Computed values

At the LAK on r2SCAN geometries level, an O atom (bonded to 3 Ga; 3.62 Å from the defect) at an O vacancy with one H 3.0 Å away (charge -1; as H on metal; the missing O was bonded to 2 Ga and 2 Zn; the metals nearest to the vacant site are Ga at 1.1 Å, Ga at 1.7 Å, Zn at 2.5 Å, Ga at 3.2 Å and Zn at 3.4 Å) in Ga-Zn-O in the amorphous phase (Ga:Zn at. ratio 2:1) (remark: such values missed their lab check; a learned potential made the glass; metals trap two of the electrons; includes a lasting rearrangement of the glass) shows a ¹⁷O C_Q of 5.83 MHz.

According to LAK on r2SCAN geometries, an O atom (bonded to 3 Ga; 2.76 Å from the defect) at an O vacancy (charge 0; the missing O was bonded to 3 Ga; nearest metals Ga at 1.5 Å, Ga at 2.0 Å, Ga at 2.1 Å, In at 3.5 Å and Ga at 3.7 Å) in In-Ga-O in the amorphous phase (In:Ga at. ratio 1:5) (remark: such values missed their lab check; a learned potential made the glass) has a ¹⁷O C_Q of 4.61 MHz.

According to HSE06 on r2SCAN geometries, an O atom (bonded to 2 Ga and 2 Zn at 1.85 to 2.25 Å) in Ga-Zn-O in the amorphous phase (Ga:Zn at. ratio 1:1) (defect-free, quenched sample 4) (remark: such values missed their lab check; a learned potential made the glass) has a ¹⁷O C_Q of -3.66 MHz.

At the r2SCAN level, an O atom (bonded to 1 In, 2 Ga and 1 Zn at 1.83 to 2.11 Å) in amorphous phase of In-Ga-Zn-O with 1:4:1 cation stoichiometry (defect-free, quenched sample 7) (remark: such values missed their lab check; a learned potential made the glass) shows a ¹⁷O C_Q of -2.70 MHz and a quadrupolar asymmetry of 0.26.

At the LAK on r2SCAN geometries level, an O atom (bonded to 4 Zn; 2.83 Å from the defect) at an O vacancy holding one H (charge -1; as H on metal; the missing O was bonded to 1 Ga and 3 Zn; nearest metals Zn at 1.3 Å, Ga at 1.7 Å, Zn at 2.0 Å, Zn at 2.1 Å and Zn at 3.2 Å) in Ga-Zn-O in the amorphous phase (Ga:Zn at. ratio 1:2) (remark: such values missed their lab check; a learned potential made the glass; it may ionize in a larger cell; metals trap two of the electrons, and in HSE06 such forms are almost never as stable as charge +1) shows a ¹⁷O C_Q of 3.02 MHz.

According to LAK on r2SCAN geometries, an O atom (bonded to 1 In and 2 Zn; to 2 In and 2 Zn without the defect; 2.59 Å from the defect) at an O vacancy (charge +2; the missing O was bonded to 3 In and 1 Zn; nearest metals In at 2.3 Å, Zn at 2.4 Å, In at 2.7 Å, In at 2.8 Å and In at 3.0 Å) in In-Zn-O in the amorphous phase (In:Zn at. ratio 2:1) (remark: such values missed their lab check; a learned potential made the glass; includes a lasting rearrangement of the glass) has a ¹⁷O C_Q of 3.35 MHz.

At the r2SCAN level, an O atom (of a hydroxyl; neighbours Ga at 1.88 Å (which has 4 O), Ga at 1.94 Å (5 O); H at 0.976 Å; 0.98 Å from the defect) at interstitial H (charge +1; as a hydroxyl; nearest metals Ga at 2.5 Å, Ga at 2.5 Å, Ga at 2.8 Å, Ga at 2.9 Å and Ga at 3.2 Å) in Ga₂O₃ with an amorphous structure (remark: such values missed their lab check; a learned potential made the glass; includes a lasting rearrangement of the glass; the sign means little, as η is near 1) shows a ¹⁷O C_Q of -6.35 MHz and a quadrupolar asymmetry of 0.90.

At the r2SCAN level, an O atom (bonded to 1 Ga and 2 Zn; 2.75 Å from the defect) at an O vacancy with one H 2.5 Å away (charge -1; as H on metal; the missing O was bonded to 1 Ga and 2 Zn; the metals nearest to the vacant site are Zn at 1.3 Å, Ga at 1.7 Å, Ga at 2.8 Å, Zn at 2.9 Å and Zn at 3.4 Å) in amorphous In-Ga-Zn oxide (In:Ga:Zn = 1:3:6) (remark: such values missed their lab check; a learned potential made the glass; metals trap two of the electrons, and in HSE06 such forms are almost never as stable as charge +1) shows a ¹⁷O C_Q of 5.33 MHz and a quadrupolar asymmetry of 0.12.

According to LAK on r2SCAN geometries, an O atom (neighbours Ga at 1.90 Å (which has 4 O), In at 2.08 Å (5 O), In at 2.19 Å (6 O); 2.47 Å from the defect) at interstitial H (charge -1; as H on metal; nearest metals Zn at 1.6 Å, Ga at 1.8 Å, In at 3.1 Å, In at 3.3 Å and In at 3.3 Å) in amorphous phase of In-Ga-Zn-O with 3:1:1 cation stoichiometry (remark: such values missed their lab check; a learned potential made the glass; usually not the lowest form at this charge) has a ¹⁷O C_Q of 4.54 MHz and a quadrupolar asymmetry of 0.52.

According to HSE06 on r2SCAN geometries, an O atom (bonded to 3 Ga; 2.66 Å from the defect) at an O vacancy with one H 2.1 Å away (charge -1; as H on metal; the missing O was bonded to 3 Ga; the metals nearest to the vacant site are Ga at 1.5 Å, Ga at 1.7 Å, Ga at 2.5 Å, Ga at 3.5 Å and Zn at 3.5 Å) in Ga-Zn-O in the amorphous phase (Ga:Zn at. ratio 5:1) (remark: such values missed their lab check; a learned potential made the glass; metals trap two of the electrons) has a ¹⁷O C_Q of 5.08 MHz.

At the HSE06 on r2SCAN geometries level, an O atom (bonded to 1 In and 3 Zn; 3.32 Å from the defect) at an O vacancy holding one H (charge -1; as H on metal; the missing O was bonded to 2 In and 2 Zn; nearest metals Zn at 1.9 Å, In at 1.9 Å, Zn at 2.4 Å, In at 2.6 Å and Zn at 3.0 Å) in In-Zn-O in the amorphous phase (In:Zn at. ratio 1:2) (remark: such values missed their lab check; a learned potential made the glass; it may ionize in a larger cell; metals trap two of the electrons, and in HSE06 such forms are almost never as stable as charge +1) shows a ¹⁷O C_Q of 2.04 MHz.

According to HSE06 on r2SCAN geometries, an O atom (bonded to 2 In, 1 Ga and 1 Zn; 2.84 Å from the defect) at an O vacancy holding two H (charge 0; as two H on metals; the missing O was bonded to 3 In and 1 Zn; nearest metals In at 2.0 Å, Zn at 2.1 Å, In at 2.2 Å, In at 2.3 Å and Zn at 3.6 Å) in amorphous phase of In-Ga-Zn-O with 2:1:2 cation stoichiometry (remark: such values missed their lab check; a learned potential made the glass) has a ¹⁷O C_Q of -3.81 MHz.